Computed values

Within r²SCAN+rVV10 shifted to the HSE06 gap, C2H5Cu2N5O5S (P21/c) is found to have an onset of direct absorption at 1 per μm of 3.27 eV, a calculated onset above band gap of 0.02 eV, an onset of direct absorption at 10 per μm of 3.46 eV, a direct absorption at 589 nm of 0.00 per μm and an efficiency of an ideal solar cell 0.5 μm thick by direct absorption of 2.4 %.
Y2Ru3Pt (R-3m) was studied in r2SCAN, where its states at the Fermi level per eV per atom of its element (Y 4d) equals 0.19, its states at the Fermi level per eV per atom of its element (Ru 4d) equals 0.79 and its states at the Fermi level per eV per atom of its element (Pt 5d) equals 0.11.